Simulation summary

We ran Boltzmann equation in PET-OMAD (on a structure that the potential relaxed and DFT didn't) on tolovkite (IrSbS) (temperature: 300) and found that its mean lattice thermal conductivity at 300 K by the Boltzmann equation in a learned potential is 25.90 W/(m K), its lattice thermal conductivity in its best direction at 300 K by the Boltzmann equation in a learned potential is 25.90 W/(m K), its lattice thermal conductivity in its worst direction at 300 K by the Boltzmann equation in a learned potential is 25.9 W/(m K), its ratio of the best direction's lattice thermal conductivity to the worst's at 300 K by the Boltzmann equation in a learned potential is 1.00, its mean lattice thermal conductivity with one isotope of each element at 300 K by the Boltzmann equation in a learned potential is 26.40 W/(m K) and its mean width of the phonons, as a share of their frequency, at 300 K by the Boltzmann equation in a learned potential is 0.2 %.

We ran Boltzmann equation in PET-MAD, on a structure that the potential relaxed and DFT didn't on SnGaRbO4 (No. 11) (temperature: 300) and found that its mean lattice thermal conductivity at 300 K by the Boltzmann equation in a learned potential is 3.52 W/(m K), its lattice thermal conductivity in its best direction at 300 K by the Boltzmann equation in a learned potential is 4.89 W/(m K), its lattice thermal conductivity in its worst direction at 300 K by the Boltzmann equation in a learned potential is 1.40 W/(m K), its ratio of the best direction's lattice thermal conductivity to the worst's at 300 K by the Boltzmann equation in a learned potential is 3.50, its mean lattice thermal conductivity with one isotope of each element at 300 K by the Boltzmann equation in a learned potential is 3.56 W/(m K) and its mean width of the phonons, as a share of their frequency, at 300 K by the Boltzmann equation in a learned potential is 3.2 %.

When CuBSe2 (No. 122) (temperature: 300) is calculated with Boltzmann equation in PET-MAD, on a structure that the potential relaxed and DFT didn't, the mean lattice thermal conductivity at 300 K by the Boltzmann equation in a learned potential is 6.46 W/(m K), the lattice thermal conductivity in its best direction at 300 K by the Boltzmann equation in a learned potential is 6.94 W/(m K), the lattice thermal conductivity in its worst direction at 300 K by the Boltzmann equation in a learned potential is 6.22 W/(m K), the ratio of the best direction's lattice thermal conductivity to the worst's at 300 K by the Boltzmann equation in a learned potential is 1.12, the mean lattice thermal conductivity with one isotope of each element at 300 K by the Boltzmann equation in a learned potential is 6.67 W/(m K) and the mean width of the phonons, as a share of their frequency, at 300 K by the Boltzmann equation in a learned potential is 1.4 %.

When TiFeOsSi (P4/nmm) (temperature: 300) is calculated with Boltzmann equation in PET-OMat, on a structure that the potential relaxed and DFT didn't, the mean lattice thermal conductivity at 300 K by the Boltzmann equation in a learned potential is 17.37 W/(m K), the lattice thermal conductivity in its best direction at 300 K by the Boltzmann equation in a learned potential is 18.97 W/(m K), the lattice thermal conductivity in its worst direction at 300 K by the Boltzmann equation in a learned potential is 14.17 W/(m K), the ratio of the best direction's lattice thermal conductivity to the worst's at 300 K by the Boltzmann equation in a learned potential is 1.34, the mean lattice thermal conductivity with one isotope of each element at 300 K by the Boltzmann equation in a learned potential is 18.08 W/(m K) and the mean width of the phonons, as a share of their frequency, at 300 K by the Boltzmann equation in a learned potential is 0.5 %.